1. Ba3 S8 Ta2 [P2/m]: HSE06 + spin-orbit coupling undoped Seebeck coefficient along the best-conducting direction at 900 K -213 μV/K, thermoelectric power of the undoped crystal along its second-best conducting axis at 900 K -601 μV/K, thermoelectric power of the undoped crystal along its least conducting principal axis at 900 K -275 μV/K